DFT results

When a near-interface oxygen vacancy in the a-HfO$_{2}$/a-In$_{2}$O$_{3}$ stack with 2 La substituted for 2 Hf next to the vacancy (1.0 angstroms inside the HfO$_{2}$ (amorphous) from interface 1) is calculated with HSE06 (remark: one site in one model; this method missed its lab check), the transition level above valence band of amorphous In2O3 (+2/0) is 1.35 eV.